Computed values

SOGGA gives Rh2MoW (space group P4/mmm) a C13 of 211.1 GPa, a C33 of 533.1 GPa, a C44 of 215.2 GPa, a Hill-averaged Poisson ratio of 0.269, a polycrystalline longitudinal sound velocity of 6.234 km s⁻¹ and a polycrystalline shear wave velocity of 3.502 km s⁻¹. LDA predicts that GeSi3 (space group Pmma) (uniaxial [100] strain of +1%) has a strain energy of 0.970 meV per atom and a uniaxial normal stress (compression negative) of 1.532 GPa. r2SCAN predicts that SnHgAg2S3Se (space group Cm) (uniaxial [010] strain of -2%) has an a of 8.288 Å, a unit-cell parameter b of 8.002 Å, a c-axis length of 7.363 Å, a mass density of 5.821 g cm⁻³, a mean nearest-neighbour distance of 2.486 Å and a shortest Sn–neighbor distance in the first coordination shell of 2.421 Å. PBEsol gives AlRh3Y2 (space group R-3m) (remark: without LO-TO splitting) a highest optical phonon frequency at Γ of 381 cm-1. PBEsol gives Ga2Na2TeSe3 (space group C2) an atomic volume of 27.6 Å^3/atom. HSE06 gives NiNbGe (space group P4/nmm) (remark: doubtful: the k-mesh, or the interpolation on it, may be too coarse) an average DOS within approximately ±0.4 eV of the Fermi level of 0.575 states/eV per atom. HSE06 gives HfSrO3 (space group C2/m) a computed electronic band gap of 5.26 eV. Measurements on HfSrO3 (cubic perovskite, Pm-3m) find a band gap of 6.1 eV. rMGGAC gives alpha-PbO (space group P4/nmm) (+1.5% uniaxial strain along [001]) a computed electronic band gap of 1.48 eV. Measurements on unstrained PbO (tetragonal, P4/nmm) find a band gap of 1.9 eV (indirect). r2SCAN predicts that AuMoZr2 (space group Fm-3m) (under biaxial strain of +3% in the (001) plane) has an atomic volume of 19.6 Å^3/atom. mTASK predicts that Na2BeI3Br (space group Cm) (remark: doubtful) has an electron effective mass m* of 1.05 mₑ. PBEsol predicts that BaAgBiS3 (space group P21/m) has an E_f of -0.94 eV per atom. rVV10 predicts that SnGeO2 (space group P4mm) (under biaxial strain of -3% in the (001) plane) has a strain perpendicular to the (001) plane of 2.409 %.